Task: estimate the GGA-PBEsol result for tetragonal ZrCu5P (space group P4/mmm) (constrained to the ZrIr5P lattice).
Answer: density of electronic states g(E) within roughly 0.2 eV on either side of the Fermi level 0.700 states/eV per atom